Ti4ZnN2 in Cmcm, #63, (0 0 1)-oriented surface, terminated by TiZn over Ti by r2SCAN meta-GGA → vacuum work function 4.16 eV
Zr6NiGa2 in P-62m, (0001) surface, ending in Zr3Ni over Zr3Ga2 by r2SCAN meta-GGA → vacuum work function 3.32 eV
Ba2SrPt in Pnna, #52, (0 1 1)-oriented surface, terminated by Ba over Ba and Pt by r2SCAN meta-GGA → vacuum work function 2.28 eV
AgRhF6 in P-1, #2, (1 0 -1)-oriented surface, terminated by F over 2 F by r2SCAN meta-GGA → vacuum work function 7.98 eV
Dy2Pd2In in P4/mbm, (100) surface, ending in In over Pd by r2SCAN meta-GGA → vacuum work function 4.13 eV
FeCo2Ge2 in Pmma, (100) surface, ending in FeCo over CoGe2 by r2SCAN meta-GGA → vacuum work function 3.75 eV
Ni2MnGa in I4/mmm, #139, (0 0 1)-oriented surface, terminated by MnGa over 2 Ni by r2SCAN meta-GGA → vacuum work function 4.12 eV
Mg3Ta6O11 in P-3m1, #164, (01-11)-oriented surface, terminated by Ta4O5 over Mg by r2SCAN meta-GGA → vacuum work function 2.84 eV
Nb2C in P-3m1, (01-11) surface, ending in Nb over C by r2SCAN meta-GGA → vacuum work function 4.33 eV
Cu2SiTe3 in Cc, #9, (1 1 -1)-oriented surface, terminated by 2 Cu over Te by r2SCAN+rVV10 → vacuum work function 4.75 eV
Ba3Mn2WO9 in P-3m1, #164, (10-11)-oriented surface, terminated by MnO2 over BaO by r2SCAN meta-GGA → vacuum work function 4.19 eV
SmCuSn in P63mc, #186, (0001)-oriented surface, terminated by half a plane of Sm over Cu by r2SCAN meta-GGA → vacuum work function 2.01 eV
Ca6Cu2Sn7 in C2/m, #12, (1 0 0)-oriented surface, terminated by Ca over Sn by r2SCAN meta-GGA → vacuum work function 3.52 eV
Lu2CoAl3 in P63/mmc, #194, (10-11)-oriented surface, terminated by half a plane of Lu over Lu and Al by r2SCAN meta-GGA → vacuum work function 3.45 eV
Y8C3O in R-3m, (10-17) surface, ending in 2 Y over 2 Y by r2SCAN+rVV10 → vacuum work function 3.54 eV
SnBi3 in R-3m, #166, (11-20)-oriented surface, terminated by SnBi over 2 Bi by r2SCAN+rVV10 → vacuum work function 4.10 eV